Calculated properties

ωB97X-D3(BJ) run on the reactant complex of the gas-phase protolysis ScCp2Cl + HCOOH → Sc(HCOO)CpCl + CpH, singlet finished: interatomic distance R(Sc-C) for the bond cleaved during the reaction = 2.45 angstrom, MBO of the Sc–C bond that breaks in the reaction = 1.86, interatomic distance R(H-O) for the bond cleaved during the reaction = 1.02 angstrom, MBO of the H–O bond that breaks in the reaction = 0.81, r(Sc–O) for the bond made in the reaction = 2.22 angstrom, Sc–O Mayer BO (bond made in the reaction) = 0.32
ωB97X-D3(BJ) run on reactant complex of the gas-phase ligand exchange Sc(Me-amd)Cp2 + AlH3 → ScH(Me-amd)Cp + AlH2Cp, singlet; Me-amd: N,N'-dimethylacetamidinate finished: interatomic distance R(Sc-C) for the bond cleaved during the reaction = 2.46 angstrom, MBO of the Sc–C bond that breaks in the reaction = 1.89, interatomic distance R(Al-H) for the bond cleaved during the reaction = 1.65 angstrom, MBO of the Al–H bond that breaks in the reaction = 0.53, r(Sc–H) for the bond made in the reaction = 1.92 angstrom, Sc–H Mayer BO (bond made in the reaction) = 0.43